DFT results

- MnTcF6 (space group Fm-3m), ferromagnetic configuration: PBEsol magnetic moment per atom 0.25 Bohr magnetons per atom
- LaY2O4I (space group P4/mmm): BEEF-vdW electron band mass 0.85 m0